Rb2SnO2 in P-1 by r2SCAN+rVV10 → theoretical density 4.47 g/cc, decomposition energy (negative if stable) -12 meV atom⁻¹, crystal binding energy relative to isolated atoms 3.71 eV/atom
CdI₆Mn₂ in P3̄1m, No. 162 by r2SCAN+U+rVV10 → net spin moment 0.0 μB/atom
B₂NbZr in Amm2, No. 38 by DFT (r2SCAN) → mean atomic volume 12 Å³/atom
Fe₃MnNb₂ in P6₃/mmc, No. 194 by DFT (r2SCAN) → net spin moment 0.4 μB/atom
chalcopyrite copper gallium telluride in I4̄2d, No. 122 by derived from the RPA on the volume (on r2SCAN's orbitals) → ρ_RPA 5.94 g/cc [measured: density 5.99 g/cm³ (chalcopyrite)]
Tc3Co in P63/mmc by r2SCAN with spin-orbit coupling, self-consistent → MAE per unit volume K in r2SCAN with self-consistent spin-orbit coupling -1.01 MJ/m³, self-consistent r2SCAN magnetic anisotropy energy per magnetic atom -0.333 meV
HfSiW in Pnma, No. 62, (0 0 1) slab by DFT (r2SCAN) → surface energy σ 2.7 J/m^2
HgMg₃Te₄ in I4̄2m, No. 121 by hybrid DFT (HSE06) → calculated minimum direct band gap 2.24 eV, calculated band gap with SOC 1.96 eV